formula	space group	theory	remark	result
CoAsS(010) on MoSe2(0001)	-	r2SCAN+rVV10	-	work of separation 0.339 J/m^2; minimum interfacial distance 3.26 Å; interface dipole 0.0628 eV
GaAs0.75Sb0.25/Al0.125Ga0.875As on GaAs(001)	-	HSE06 + SOC	-	conduction band offset (Al0.125Ga0.875As relative to GaAs0.75Sb0.25) 0.0412 eV; valence band offset (GaAs0.75Sb0.25 relative to Al0.125Ga0.875As) 0.457 eV; calculated E_g(GaAs0.75Sb0.25) 0.941 eV; calculated E_g(Al0.125Ga0.875As) 1.44 eV
ThN(111) on cubic TaN(100)	-	r2SCAN+rVV10	-	work of separation 2.84 J/m^2; minimum interfacial distance 2.48 Å; ΔΦ (ThN relative to TaN) 0.657 eV
HfPb/Al2O3	-	r2SCAN	a learned potential made the glass; this method failed a lab check: effective work function on HfO₂	EWF 4.11 eV
KCl(110)–RuAl(110) interface	-	r2SCAN+rVV10	this method failed a lab check: a work of adhesion's change between two substrates	work of separation 0.490 J/m^2; interfacial work of adhesion (bounded above by 2γ of the metal) 0.495 J/m^2; contact angle (CA) 145 deg
Fm-3m MgO(100) on P-4m2 InGaAs2(001) [zincblende (100)]	-	r2SCAN+rVV10	-	work of separation 0.673 J/m^2; minimum interfacial distance 2.02 Å; interface dipole -1.85 eV
Re(10-10)/La2Si2O7(001) interface	-	r2SCAN+rVV10 with HSE06 band edges	this method failed a lab check: a barrier's change between two metals on one substrate	E_c − E_F at the interface 3.20 eV; E_F − E_v at the interface 3.75 eV
PrScO3(100)/ZnSe(110)	-	r2SCAN+rVV10 with HSE06 band edges	4f levels left out	valence band offset (PrScO3 relative to ZnSe) -2.03 eV; conduction band offset (PrScO3 relative to ZnSe) 1.70 eV
Cu(100)/Ga2AsP(001) [zincblende (100)] interface, coincidence cell 4	-	r2SCAN+rVV10 with HSE06 band edges	this method failed a lab check: a barrier's change between two metals on one substrate	E_c − E_F at the interface 1.13 eV; E_F − E_v at the interface 0.627 eV
Fd-3m ZnGa2O4(100) on Ima2 Sr2In2O5(100)	-	r2SCAN+rVV10	-	minimum interfacial distance 1.93 Å; interface dipole 2.51 eV
Mo2N(001)/Ba2SnO4(001) interface	-	r2SCAN+rVV10 with HSE06 band edges	this method failed a lab check: a barrier's change between two metals on one substrate	E_c − E_F at the interface 0.384 eV; E_F − E_v at the interface 4.04 eV
Na2S(111)/Si(110), coincidence cell 4	-	r2SCAN+rVV10 with HSE06 band edges	-	valence band offset (Na2S relative to Si) -0.306 eV; conduction band offset (Na2S relative to Si) 2.16 eV
delta-lanthanum metaborate	-	r2SCAN+rVV10	-	r2SCAN+rVV10 work of adhesion W_ad with Ag(111) 0.64 J/m^2; r2SCAN+rVV10 interfacial energy with Ag(111) 1.61 J/m^2; r2SCAN+rVV10 wetting ratio with Ag(111) 0.27
Zr2TaTe6	C2/m	r2SCAN	-	shear modulus 16 GPa; E-modulus 38 GPa
monolayer LaOCl stacked on monolayer MoTeS	-	r2SCAN+rVV10	-	areal binding energy 13.2 meV/Å²; interlayer distance 3.32 Å; interface dipole -0.102 eV
PdCu3(100) on BaSrTi2O6(110) [perovskite (100)]	-	r2SCAN+rVV10	this method failed a lab check: work of separation	work of separation 1.41 J/m^2